1. rock-salt NbC [Fm-3m]: linear response in PBEsol electron-phonon coupling strength 0.79; vs measured: electron–phonon coupling constant 0.72
2. HfZr₅N₆ [C2/m, no. 12]: linear response in r2SCAN electron-phonon coupling strength 0.83
3. Sc₄S₃ [R3̄m, no. 166], spin-orbit: if heavy: linear response in r2SCAN electron-phonon coupling strength 0.37
4. NdZnGa₃ [I4mm, no. 107]: linear response in PBEsol electron-phonon coupling strength 0.32